DFT results

| Crystal | Case | Method | Remark | E(-1/-2) − EV, with EV of In₀.₅Ga₀.₅As [eV] | Ec − E(-1/-2), In₀.₅Ga₀.₅As [eV] | E(-1/-2) − EV, with EV of amorphous Al₂O₃ [eV] | (-1/-2) charge transition level below the CBM of amorphous Al₂O₃ [eV] |
|---|---|---|---|---|---|---|---|
| Ga at the As site near the cation-terminated In₀.₅Ga₀.₅As(001) interface with Al₂O₃ on top | 4.7 Å into the In0.5Ga0.5As from interface 2, the lower cation-terminated (001) face of In0.5Ga0.5As against Al2O3, at a site bonded to 2 Ga + 2 In | HSE06 hybrid DFT | one site in one model; one charge is only metastable; this method missed its lab check | 0.72 | -0.20 | 2.62 | 2.81 |